DFT results

Crystal & Symmetry & Functional & Electron effective mass for density of states calculations [m_e] & Effective conduction band density of states (300 K) [per cm³] & Energy separation to the next conduction band of the same spin [eV] & Hole effective mass [m_e] & Hole DOS effective mass [m_e] & N$_{v}$ at 300 K [per cm³] \\
\hline
Ba$_{4}$YFe$_{3}$O$_{12}$ & #2 & r2SCAN+U & 5.0 & 2.8e+20 & 0.24 & 1.7 & 2.0 & 6.9e+19 \\